Simulation summary

We ran r2SCAN meta-GGA on CuInSi2O6 [R3] (+1% biaxial strain in the (0001) plane) and found that its effective mass of electrons is 0.37 m_0. We ran TASK on BaSbH [P1] (+3% biaxial strain in the (010) plane) (remark: doubtful) and found that its effective mass of electrons is 0.24 m_0. When NaLiBeGeSe4 [I-4, #82] (uniaxial strain ε = +0.5% along [001]) is calculated with revTPSS, the effective mass of electrons is 0.68 m_0. We ran r2SCAN meta-GGA on Cs2KInH4 [Cm, #8] and found that its effective mass of electrons is 0.62 m_0. We ran r2SCAN meta-GGA on MgBeZn2S4 [I-42m] and found that its effective mass of electrons is 0.27 m_0. We ran HISS on CH4N2O [P21212] and found that its effective mass of electrons is 1.01 m_0. We ran vdW-DF-cx on Sr2CdZnO2S2 [P3m1] and found that its effective mass of electrons is 0.24 m_0. When CCl2F2 (R-12) [Fdd2, #43] (under 3 GPa) is calculated with rev-vdW-DF2, the effective mass of electrons is 2.26 m_0. We ran r2SCAN+D3(BJ) on ordered AlSb0.875As0.125 [Fmm2, #42] (remark: doubtful) and found that its effective mass of electrons is 0.29 m_0. When LuCuP2Se6 [P-31c, #163] is calculated with rev-vdW-DF2, the effective mass of electrons is 0.87 m_0. We ran r2SCAN+D3(BJ) on C2H8IN [C2/m, #12] and found that its effective mass of electrons is 0.80 m_0. We ran HSE06 hybrid DFT on Pb3Sn2Se2Te3 [C2/m, #12] (remark: doubtful) and found that its effective mass of electrons is 0.13 m_0. When C10H8As3O6V [C2, #5] is calculated with r2SCAN+D3(BJ)-ATM, the effective mass of electrons is 1.09 m_0. We ran HISS on C6H10Cl4N4Pt [P-1, #2] (under 0.5 GPa) (remark: doubtful) and found that its effective mass of electrons is 2.35 m_0. When Cs2YbBrCl3 [Cmcm, #63] is calculated with GGA-PBEsol, the effective mass of electrons is 0.38 m_0. We ran HSE03 on GaAlBAs3 [Cm, #8] (remark: doubtful) and found that its effective mass of electrons is 0.33 m_0. When C4H5N3O5 [P-1, #2] is calculated with rVV10 (remark: doubtful), the effective mass of electrons is 5.38 m_0. We ran HSE06+D3(BJ) on C4H16Cl6N2Pt [Immm, #71] (uniaxial strain ε = -1.6% along [100]) (remark: doubtful) and found that its effective mass of electrons is 1.43 m_0. We ran DFT-LDA on Mg5HgS4Se2 [P3m1, #156] (-4.5% equibiaxial strain in (11-20)) and found that its effective mass of electrons is 0.19 m_0. When GeTeF6 [R-3, #148] is calculated with DFT-LDA, the effective mass of electrons is 0.23 m_0. We ran r2SCAN meta-GGA on RbAuC2 [P42/mmc, #131] and found that its effective mass of electrons is 0.32 m_0. When C16H10ZnN4O2 [P-1, #2] (under 1 GPa) is calculated with LAK (remark: doubtful), the effective mass of electrons is 6.72 m_0. When C18H14N2S4 [P21/c, #14] (+1% equibiaxial strain in (100)) is calculated with mTASK (remark: doubtful), the effective mass of electrons is 3.96 m_0. We ran rSCAN on BaMg2P2O8 [P-3, #147] and found that its effective mass of electrons is 0.52 m_0. When cubic monocalcium silicate perovskite [Pm-3m, #221] (uniaxial strain ε = -4.5% along [001]) is calculated with WC, the effective mass of electrons is 0.40 m_0. We ran r2SCAN meta-GGA on CaSn2Se3 [Immm, #71] and found that its effective mass of electrons is 0.18 m_0. We ran HSE06 hybrid DFT on LiAgIn2Se4 [I-4] (+2% biaxial strain in the (100) plane) and found that its effective mass of electrons is 0.17 m_0. We ran GGA-PBEsol on InGa4P2As3 [Imm2] and found that its effective mass of electrons is 0.04 m_0. When BaSc2B2O7 [Cmcm, #63] is calculated with r2SCAN-L, the effective mass of electrons is 1.24 m_0. When Cs2ZnClI3 [Immm, #71] (in the Cs2CdClI3 lattice) is calculated with HSE06 hybrid DFT, the effective mass of electrons is 0.48 m_0. We ran DFT-LDA on C14H14PtO16 [P-1] and found that its effective mass of electrons is 1.77 m_0. We ran SCAN on LaLiCdAs2 [P3m1] (-0.75% biaxial strain in the (0001) plane) and found that its effective mass of electrons is 0.47 m_0.